DFT results

When the (100) surface of orthorhombic In3SbTe2 (Immm) (6.5 Å thick film) is calculated with SCAN+rVV10, the D(E) averaged from about 0.2 eV below to about 0.2 eV above E_F is 0.527 states/eV per atom.